{"formula": "W(110), with half a layer of O in threefold hollows (2×1)", "case": "surface W atom (bonded to 2 O, H and 10 W; 1.2 Å below the adsorbate-free surface's top heavy atom; one of 2 alike) beside the adsorbed product of the step H2 → H* + H* (H2 dissociates at a bond to H), coverage 0.88 per nm²", "xc": "PBEsol ΔSCF on r2SCAN+rVV10 geometries", "remark": "its lab check passed, but had no case like this; the product may have lower forms", "binding energy of the W 4f7/2 photoemission line (zero at the Fermi level, calibrated using one measured line) [eV]": 31.76, "W 4f7/2 relative binding energy (substrate line set to zero) [eV]": 0.37}